We ran CCSD(T)//ωB97X-D3(BJ) on the gas-phase ion-pair formation e⁻ + SnMeF2 → SnF2⁻ + CH3⁺ + e⁻ (remark: not checked against measurements) and found that its thermochemical threshold energy at 0 K is 9.47 eV.
We ran ωB97M-V//ωB97X-D3(BJ) on the gas-phase dissociation [(NbCl5)2]⁺ → NbCl5⁺ + NbCl5 (remark: not checked against measurements) and found that its dissociation energy at 0 K is 1.04 eV.
When Mg (I4/mmm) is calculated with r2SCAN (remark: not checked against measurements; in this method it relaxed into a higher symmetry; the lattice has imaginary phonons at 295 K in one or more functionals), the electron-phonon coupling constant λ is 0.276, the transport electron-phonon coupling constant λ_tr (along a) is 0.231, the transport electron-phonon coupling constant λ_tr (along c) is 0.231 and the logarithmic average phonon energy ω_log is 19.4 meV. In the lab, Mg (P63/mmc) shows an electron–phonon coupling constant of 0.35.
We ran r2SCAN on Pd3S (Cmcm) (r2SCAN structure, axes b < c < a) and found that its product ρλ of resistivity and mean free path (constant mean free path, along a) is 19.2 ×10⁻¹⁶ Ω m², its product ρλ of resistivity and mean free path (constant mean free path, along b) is 42.9 ×10⁻¹⁶ Ω m², its product ρλ of resistivity and mean free path (constant mean free path, along c) is 37.4 ×10⁻¹⁶ Ω m² and its product ρλ of resistivity and mean free path (constant mean free path, from the conductivity's mean over directions) is 29.4 ×10⁻¹⁶ Ω m².